First-principles data

Compound & Symmetry & Case & Method & Remark & Result & lab value \\
\hline
ordered Ge$_{0.4}$Si$_{0.6}$ & No. 12 & -2.4% equibiaxial strain in (001) & GFN1-xTB (tight binding) & doubtful: the gap is so narrow that the bands may be crossed or inverted & calculated E$_{g}$^dir 0.568 eV & - \\
As4Se4BrClI2 & - & sheet, +2.25% uniaxial strain along a shortest lattice vector, other dimensions held & TPSS & doubtful: the k-points may have missed a band edge, or a crossing of bands & electron affinity 4.11 eV & - \\
Cs4ZnCl6 & Im-3m & at 1.5 GPa & DFT-PBEsol & without LO-TO splitting & highest phonon wavenumber at q = 0 (without LO–TO splitting) 204 cm⁻¹ & - \\
Ru$_{3}$IrCo$_{3}$ & No. 156 & -3% uniaxial deformation along [0001] & DFT-PBE & - & average DOS within approximately ±0.4 eV of the Fermi level 1.115 states/eV per atom; spin polarisation near the Fermi level -14.14 %; largest on-site spin moment 1.696 Bohr magnetons; uniaxial stress (tension positive) -12.26 GPa & - \\
ZrHf3Si4 & Pmm2 & - & DFT-PBE & - & average volume per atom 18.0 Å³ per atom & - \\
Sr2Ag2AsBi & P-6m2 & - & PET-MAD-S 1.6 (machine-learned potential) & - & G$_{Hill}$ 27.12 GPa; Hill-averaged Young's modulus 67.77 GPa; elastic stiffness coefficient c$_{11}$ 104.4 GPa; elastic stiffness coefficient c$_{12}$ 43.22 GPa; elastic stiffness coefficient c$_{13}$ 20.59 GPa; elastic stiffness coefficient c$_{33}$ 56.16 GPa & - \\
Cd4S2SeTe & Cm & -2% biaxial strain in the (001) plane & DFT-PBEsol & - & average volume per atom 27.1 Å³ per atom & - \\
IrS$_{2}$ & No. 164 & - & optB88-vdW & doubtful: it includes the strain energy of another functional's geometry & E − E(Pnma) 110.9 meV/atom & - \\
ordered Cd$_{0.5}$Hg$_{0.5}$S & No. 115 & - & DFT-PBE & without LO-TO splitting & highest phonon wavenumber at q = 0 (without LO–TO splitting) 264 cm⁻¹ & - \\
MoCrSi2 & P21 & -1.6% biaxial strain in the (100) plane & DFT-PBEsol & - & average DOS within approximately ±0.2 eV of the Fermi level 0.866 states/eV per atom; total energy per atom referenced to zero strain 9.667 meV/atom; avg. in-plane stress (+ = tension) -7.474 GPa & - \\
rhombohedral BaTiO$_{3}$ & - & +1.5% equibiaxial strain in (0001) & rigid-ion Morse (force field) & doubtful & total energy per atom referenced to zero strain 6.524 meV/atom; avg. in-plane stress (+ = tension) 5.295 GPa & - \\
TiW & No. 65 & - & DFT-r2SCAN & without LO-TO splitting & highest phonon wavenumber at q = 0 (without LO–TO splitting) 240 cm⁻¹ & - \\
NbOSe & No. 65 & - & DFT-PBE & - & average DOS within approximately ±0.2 eV of the Fermi level 0.547 states/eV per atom & - \\
CoPdSi$_{2}$ & No. 4 & - & PET-OMat-S (machine-learned potential) & - & G$_{Hill}$ 52.76 GPa; Hill-averaged Young's modulus 144.4 GPa; Poisson's ratio (Hill) 0.368; polycrystalline longitudinal elastic wave velocity v$_{l}$ 5.883 km s⁻¹; polycrystalline transverse sound velocity 2.687 km s⁻¹; elastic Debye temperature θ$_{D}$ 387.6 K & - \\
rutile ZnF$_{2}$ & No. 136 & +1.6% equibiaxial strain in (001) & PBE0@PBE & - & calculated E$_{g}$^dir 6.917 eV & unstrained ZnF2 (P42/mnm): band gap = 7.0 eV \\
SiC & No. 156 & - & DFT-PBEsol & - & crystallographic density D$_{x}$ 3.205 g/cm^3; avg. NN distance r$_{NN}$ 1.802 Å; lattice parameter along the a axis 2.715 Å; lattice constant c 9.761 Å; mean distance between the carbon site and the 4 closest atoms 1.690 Å & SiC (phase not stated): density = 3.2 g/cm³ (fiber) \\
SnO$_{2}$ & No. 225 & keeping the VO$_{2}$ lattice & DFT (LDA) & - & avg. NN distance r$_{NN}$ 2.015 Å; mean distance between the tin site and the 8 closest atoms 2.015 Å & - \\
Mn$_{2}$SbCl & No. 99 & - & MACE-MPA-0 (machine-learned potential) & doubtful: it includes the strain energy of another functional's geometry & E$_{f}$ 0.04 eV atom⁻¹ & - \\
GaAlN2 & I41/amd & - & DFT (LDA) & doubtful: it includes the strain energy of another functional's geometry & E − E(P2/m) 2.99 meV/atom & - \\
ThS$_{2}$ & No. 62 & keeping the ThSe$_{2}$ lattice & DFT-r2SCAN & - & wavenumber of the lowest-lying optical phonon at the Brillouin zone centre (negative if imaginary) 14.20 cm⁻¹ & - \\
Pd2GeSi & P21 & -2.4% biaxial strain in the (001) plane & PET-OMat-S (machine-learned potential) & - & total energy per atom referenced to zero strain 1.260 meV/atom; avg. in-plane stress (+ = tension) -0.517 GPa & - \\
ordered Sn$_{0.5}$Si$_{0.5}$Se$_{2}$ & No. 42 & - & DFT-PBE & doubtful & harmonic average of the effective mass of holes over crystal directions 0.644 m_e & - \\
L12 NiPd$_{3}$ & - & - & SevenNet-0 (machine-learned potential) & - & wavenumber of the lowest-lying optical phonon at the Brillouin zone centre (negative if imaginary) 123.0 cm⁻¹ & - \\
In$_{2}$GaAl$_{3}$P$_{6}$ & No. 115 & -3% equibiaxial strain in (110) & DFT-PBE & doubtful & effective mass of electrons 0.35 m_e & - \\
FeMn$_{2}$Ni & No. 123 & - & DFT-PBE & not the ground state & average DOS within approximately ±0.2 eV of the Fermi level 1.412 states/eV per atom; Fermi-surface average of v$_{F}$ 2.611 10⁵ m/s; spin polarisation near the Fermi level 25.66 %; largest on-site spin moment 0.813 Bohr magnetons & - \\
Ge$_{4}$SiC$_{3}$ & No. 156 & at 1.5 gigapascals & GFN1-xTB (tight binding) & - & average volume per atom 14.7 Å³ per atom & - \\
K2TaSbO6 & P4/mmm & - & DFT (LDA) & doubtful: it includes the strain energy of another functional's geometry & E$_{f}$ -2.44 eV atom⁻¹ & - \\
Pb$_{2}$ScNbO$_{6}$ & No. 38 & +0.5% uniaxial deformation along [100] & PET-OMAD-S+D3(BJ) (machine-learned potential) & - & average volume per atom 13.4 Å³ per atom & - \\
GaAl2SbAs2 & I-4m2 & at 6 GPa & DFT-PBE & - & harmonic average of the effective mass of holes over crystal directions 0.184 m_e & - \\
NiAl$_{2}$ & No. 225 & - & DFT-PBEsol & without LO-TO splitting & highest phonon wavenumber at q = 0 (without LO–TO splitting) 318 cm⁻¹ & - \\
Ni$_{5}$Ga$_{3}$ & No. 65 & -1% uniaxial deformation along [001] & DFT-PBEsol & - & average DOS within approximately ±0.2 eV of the Fermi level 0.453 states/eV per atom; total energy per atom referenced to zero strain 0.489 meV/atom; uniaxial stress (tension positive) -1.471 GPa & - \\
GeY2Te4 & I-4m2 & - & PET-OMat-S (machine-learned potential) & without LO-TO splitting & highest phonon wavenumber at q = 0 (without LO–TO splitting) 164 cm⁻¹ & - \\